Computed values

Y2SnTe4 (C2/m, #12), at a temperature of 300 K by r²SCAN+rVV10 → median MFP of heat-carrying phonons 17 nm, median v_g (heat carriers) 1.6 km/s, median τ_ph (heat carriers) 10 ps
Ba4O3 (P-43m, #215), at a temperature of 300 K by r²SCAN+rVV10 → median MFP of heat-carrying phonons 44 nm, median v_g (heat carriers) 1.7 km/s, median τ_ph (heat carriers) 25 ps
CsYCdSe3 (Cmcm, #63), at a temperature of 300 K by r²SCAN+rVV10 → median MFP of heat-carrying phonons 11 nm, median v_g (heat carriers) 1.5 km/s, median τ_ph (heat carriers) 8.4 ps
SnBSe3 (P1, #1), at a temperature of 300 K by r²SCAN+rVV10 → median MFP of heat-carrying phonons 36 nm, median v_g (heat carriers) 1.9 km/s, median τ_ph (heat carriers) 18 ps
CsLaS2 (R-3m), at 300 K by r²SCAN+rVV10 → median MFP of heat-carrying phonons 19 nm, median v_g (heat carriers) 2.0 km/s, median τ_ph (heat carriers) 12 ps
orthorhombic TmVO3, at a temperature of 600 K by r²SCAN+U → median MFP of heat-carrying phonons 20 nm, median v_g (heat carriers) 2.8 km/s, median τ_ph (heat carriers) 5.8 ps
Ba3MnSb2O9 (P-3m1, #164), at a temperature of 600 K by r²SCAN+U → median MFP of heat-carrying phonons 14 nm, median v_g (heat carriers) 3.0 km/s, median τ_ph (heat carriers) 3.8 ps
GaNbO4 (C2/m), at 600 K by r²SCAN → median MFP of heat-carrying phonons 19 nm, median v_g (heat carriers) 3.3 km/s, median τ_ph (heat carriers) 4.8 ps
Mn2VO5 (C2/c, #15), at a temperature of 600 K by r²SCAN+U → median MFP of heat-carrying phonons 3.0 nm, median v_g (heat carriers) 3.0 km/s, median τ_ph (heat carriers) 1.1 ps
MnNb4O12 (P1, #1), at a temperature of 600 K by r²SCAN+U → median MFP of heat-carrying phonons 14 nm, median v_g (heat carriers) 3.1 km/s, median τ_ph (heat carriers) 3.8 ps
Ge2TeS2 (Cc), at 300 K by r²SCAN+rVV10 → median MFP of heat-carrying phonons 12 nm, median v_g (heat carriers) 1.3 km/s, median τ_ph (heat carriers) 8.2 ps
VOF (P2_1, #4), at a temperature of 300 K by r²SCAN+U → median MFP of heat-carrying phonons 33 nm, median v_g (heat carriers) 3.9 km/s, median τ_ph (heat carriers) 7.7 ps
Ge2TeS (P21/m), at 300 K by r²SCAN → median MFP of heat-carrying phonons 4.1 nm, median v_g (heat carriers) 1.5 km/s, median τ_ph (heat carriers) 2.9 ps
Sr3GdRhO6 (R-3c, #167), at a temperature of 300 K by r²SCAN → median MFP of heat-carrying phonons 28 nm, median v_g (heat carriers) 2.9 km/s, median τ_ph (heat carriers) 8.0 ps
BaCa2Ti2H14 (I4/mmm, #139), at a temperature of 600 K by r²SCAN → median MFP of heat-carrying phonons 24 nm, median v_g (heat carriers) 2.9 km/s, median τ_ph (heat carriers) 8.5 ps
Sr4HfO6 (R-3c), at 300 K by r²SCAN → median MFP of heat-carrying phonons 20 nm, median v_g (heat carriers) 2.6 km/s, median τ_ph (heat carriers) 6.5 ps